| Crystal | Space group | Theory | Cell volume per atom [Å³/atom] |
|---|---|---|---|
| Bi3SI7 | P3m1, No. 156 | r2SCAN+D4 | 40.9 |